crystal	space group	functional	remark	mixing energy relative to In₃GaN₄ and In₃AlN₄ in the Cm structure [meV/atom]
GaAlIn₆N₈	Cm	MS2	doubtful: it includes the strain energy of another functional's geometry	0.606